TaWS2Se2 (R3m), Te substituting for Se (next to 3 W), 1 in 8 by r2SCAN+D3(BJ) => substitution energy 0.83 eV
BaSbAs (P3m1, No. 156) by PET-OMAD-S (machine-learned potential) (remark: doubtful; without LO-TO splitting) => highest zone-center phonon 108 cm⁻¹
PbCdSn2S4 (C2/m) by GGA-PBEsol => density 6.087 g/cm³, mean distance to the nearest neighbour 2.755 Å, lattice constant a 13.26 Å, lattice constant b 4.052 Å, lattice constant c 7.078 Å, β of the conventional cell 100.6 °
scheelite-type rubidium perrhenate (001), 13.0 Å thick film by AM05 => electron affinity 3.11 eV
zinc-blende MnSe (F-43m) by SCAN => largest spin moment on one atom 4.395 μB
NiPt$_2$Fe$_3$ (110) (P4/mmm, No. 123), 11.2 Å thick film by r²SCAN => mean distance to the nearest neighbour 2.527 Å, distance between the film's outermost nuclei 9.573 Å, shortest distance between two atoms 2.385 Å
orthorhombic zinc silicon nitride, Fe substituting for Si, 1-in-8 replacement by SevenNet-0 (machine-learned potential) => substitution energy 4.74 eV
Al$_4$Pd$_3$Mn (P4/mmm, No. 123) by GGA-PBEsol => density of states within about 0.4 eV of the Fermi level 0.493 states/eV per atom, spin polarisation near the Fermi level -33.37 %, largest spin moment on one atom 1.397 μB
Sr3SiO (Imma), Sb substituting for Si, 1 in 8 by RS-DDH => largest spin moment on one atom 0.023 μB
Sc4Hf3ZrN8 (R-3m), neutral Zr-on-Hf antisite, 32-atom cell by r2SCAN+SOC => density of states within about 0.4 eV of the Fermi level 0.224 states/eV per atom
tetragonal SmCo2B2 (I4/mmm), (101) slab, 6.6 Å film by GGA-PBEsol => surface energy 2.47 J/m²
CrV$_3$Se$_8$ (R$\bar{3}$m, No. 166), P substituting for Se (next to 1 Cr and 2 V), 1-in-16 replacement by rVV10 => lattice constant a 6.764 Å, lattice constant c 18.94 Å, mean distance from the doped site to its 3 nearest neighbours 2.355 Å, change in volume per atom -0.846 %
Mn$_5$V$_4$Nb (101) (P4/mmm, No. 123), 5.6 Å thick film by r²SCAN => surface energy 3.58 J/m²
Ga$_4$InP$_2$Sb$_3$ (Cm, No. 8), Sn substituting for Sb (next to 2 Ga and 2 In), 1-in-9 replacement by GGA-PBEsol => density of states within about 0.4 eV of the Fermi level 0.073 states/eV per atom
BiSbTe (Pnma), Si substituting for Sb, 1 in 8 by r²SCAN => substitution energy 1.29 eV
CdTlSbCl$_6$ (11$\bar{2}$0) (P312, No. 149), 10.2 Å thick film by r²SCAN => calculated band gap 3.57 eV